Task: estimate the r²SCAN50 result for a Bi atom occupying a Sn lattice site (Bi_Sn) in HfSnS2Se2 (space group P-3m1) (1 out of 4) (remark: doubtful: the moment doesn't fit the electron count, so bands are partly filled on this k-mesh).
Answer: calculated widest gap near the Fermi level 0.608 eV, calculated gap between filled and empty levels 0.000 eV, net spin moment of the cell 0.500 μB and largest spin moment on one atom 0.090 μB

Q: What does HSE06 give for a Bi atom occupying a Sn lattice site (Bi_Sn) in CaSn2S3 (space group I4/mmm) (1 out of 10)?
A: The calculated widest gap near the Fermi level is 0.498 eV and the calculated gap between filled and empty levels is 0.000 eV.